Crystal, Space group, Method, Elastic stiffness constant C11 [GPa], Elastic stiffness constant C12 [GPa], Elastic stiffness constant C13 [GPa], Elastic stiffness constant C22 [GPa], Elastic stiffness constant C23 [GPa], Elastic stiffness constant C33 [GPa]
Gd2Te4SO14, P-1, r2SCAN meta-GGA, 155, 25.2, 19.1, 68.5, 40.3, 82.7